Simulation summary

## TaMnCrS$_6$ (space group Cm)
r²SCAN results
remark: doubtful: it includes the strain energy of another functional's geometry
mixing enthalpy with respect to C2/m TaMn$_2$S$_6$ and C2/m TaCr$_2$S$_6$: -47.29 meV/atom